Computed values

Compound  Theory  Remark  E_f (vs. Ru(s), HF(g), PH₃(g), H₂(g)) [eV]
RuH₂(PF₃)₂ adsorbed on the Ru(0001) surface  RPBE//rev-vdW-DF2  the same calculation in rev-vdW-DF2 missed its lab check; a ligand is bound by another atom than usual  -3.38